Calculated properties

HSE06 run on Cu2In2SiS6 in Cc finished: net moment = 0.00 μB per atom
r2SCAN run on RaB2C2 in I4/mcm finished: net moment = 0.00 μB per atom
PBEsol run on Sr5PdCd4 in P4/m finished: net moment = 0.00 μB per atom
r²SCAN+rVV10 run on PaPS in P2_1/c finished: net moment = 0.00 μB per atom
r2SCAN run on Li2GeI4 in P-3m1 finished: net moment = 0.00 μB per atom
r²SCAN+rVV10 run on KSn4P3 in R-3m finished: net moment = 0.00 μB per atom
r2SCAN run on LaOF in F-43m finished: net moment = 0.00 μB per atom
r²SCAN+rVV10 run on LiPb2SbTe4 in C2/m finished: net moment = 0.00 μB per atom
r2SCAN run on Hf2PbC in P6_3/mmc finished: net moment = 0.00 μB per atom
r2SCAN run on KHfF5 in Cmcm finished: net moment = 0.00 μB per atom
r2SCAN run on Zr6CuBi2 in P-62m finished: net moment = 0.00 μB per atom
r2SCAN run on CsMg2InBr6 in P-6m2 finished: net moment = 0.00 μB per atom